We ran transition-state theory on optB88-vdW//r²SCAN+rVV10 (no better than guessing on published processes) on the initial uptake of (cyclopentadienyl)trimethoxohafnium after the inhibitor acetylacetone (enol) (100 Pa; a layer with a one-molecule gap in each cell wherever it stays) on bare W(110) versus amorphous Si3N4 with 4.3 NH2 and 4.3 NH per nm² (precursor at 10 Pa) (remark: r2SCAN+rVV10 missed its lab check on sticking probabilities; first steps on ideal surfaces, not a film's selectivity; one patch of a glass that a learned potential made; the limits are for a further step that takes 1 s or no time; the slab has a lower form; this approach missed its lab check on selectivity; uptake on W(110) is rough) and found that its lower bound on log10(r_uptake on W(110) / r_uptake on Si3N4) at 150 °C is 18.2 and its upper limit of log10(R_W(110)/R_Si3N4) for uptake at 150 °C is 19.3.